Computed values

| compound | system | functional | remark | result |
|---|---|---|---|---|
| Ru on the W site at the (103)[010] symmetric tilt grain boundary in C11b WSi<sub>2</sub> | most stable site, one solute atom per 1.00 nm² | DFT (r2SCAN) | - | distance between the ruthenium solute and its closest silicon neighbor 2.52 Å; distance between the ruthenium solute and its closest tungsten neighbor 3.08 Å; q<sub>Bader</sub> of the Ru solute -0.67 e; V<sub>Vor</sub>(Ru solute) 13.5 Å^3 |
| substitutional Ru on a Si site at the C54 TiSi<sub>2</sub>(001)/Ti-terminated TiN(111) coincidence interface | most stable site, one solute atom per 1.38 nm², matched at 7:19 surface cells, rotated by 4.2°, TiN strained by -3.1% and -3.6%, with a the shortest axis and c the longest | DFT (r2SCAN) | an idealized interface, with no sites tried inside the TiN; the host has moments that may be an artifact; the interface was relaxed in a higher electronic state | distance between the ruthenium solute and its closest silicon neighbor 2.32 Å; distance between the ruthenium solute and its closest titanium neighbor 2.61 Å; Hirshfeld-projected local moment on the Ru impurity atom 0.00 μ_B; V<sub>Vor</sub>(Ru solute) 13.6 Å^3 |